| Compound | Symmetry | System | Method | Absorption coefficient α at λ = 160 nm from the HSE06 band structure [per μm] | Electronic dielectric constant ε∞ (HSE06, IPA) |
|---|---|---|---|---|---|
| Cu3YTe3 | R-3, #148 | wavelength: 160 | HSE06 with independent particles | 147.29 | 9.81 |